Crystal	Symmetry	Theory	Result
orthorhombic AuPd3La2	No. 69	r2SCAN	formation energy -0.81 eV/atom
orthorhombic Fe10ZrSc	No. 47	r2SCAN	states at the Fermi level 0.52 per eV per atom
Ag6Au5In	Immm	r2SCAN	volume 17.7 Å³/atom
trigonal NpLi2N2	No. 164	r2SCAN	electron effective mass 2.40 m_e